Computed values

Calculations on the Li4BaNi (112) surface (P4/nbm) (spin-restricted) with r2SCAN (remark: perhaps lowered by a distortion) yield a surface formation energy of 0.28 J/m2.